B-doped Σ11 (113)[11̄0] symmetric tilt grain boundary in bcc Mo, most stable interstitial site, one solute atom per 0.99 nm²; DFT-r2SCAN (remark: this method missed its lab check); ΔE_seg from a bulk Mo interstitial site (negative = attractive): -3.75 eV